## an SnS-type monolayer of SiGeSeTe (Si and Se above, Ge and Te below), uniform polarization reversal at fixed lattice
r²SCAN results
remark: not checked against measurements; the gap closes away from the polar form, so it's sensitive to the k-mesh
FE switching barrier height: 747.03 meV per 4-atom cell

## SnSiSSe in SnS-type monolayer form, Si and S up, Sn and Se down, whole-cell coherent switching, frozen lattice
r2SCAN+rVV10 results
remark: not checked against measurements; the gap closes away from the polar form, so it's sensitive to the k-mesh
FE switching barrier height: 911.43 meV per 4-atom cell

## one monolayer of SnGeSe2 in the SnS structure type, oriented with Ge,Se above and Sn,Se below, whole-cell coherent switching, frozen lattice
GGA-PBEsol results
remark: not checked against measurements
FE switching barrier height: 33.97 meV per 4-atom cell